## In2Ga3As5 in R3m, (11-20) surface, 4.1 Å film
DFT-PBEsol results
theoretical band gap: 1.5 eV
measured: Ga0.6In0.4As (alloy, F-43m): band gap 0.9 eV (polycrystal, direct, n-type, extrapolated to 0 K, optical absorption)